Simulation summary

Formula	Case	Theory	Remark	s-like net spin within the atom's PAW radius [electrons]	p-electron spin moment of the atom within its PAW sphere [electrons]	d-projected spin population within the atomic PAW sphere [electrons]
low-density a-InGaZnO4 (ρ = 5.53 g/cm³)	In atom (neighbours O at 2.04, 2.15, 2.17, 2.21 and 2.26 Å; nearest metal In at 3.07 Å; 4.82 Å from the defect) at an O vacancy (charge +1; the missing O was bonded to 1 In and 2 Ga; nearest metals Ga at 1.7 Å, In at 1.8 Å, Ga at 2.5 Å, Zn at 3.4 Å and In at 3.4 Å)	HSE06 on r2SCAN geometries	a learned potential made the glass; this form is never the stable one in HSE06	0.004	0.003	0.001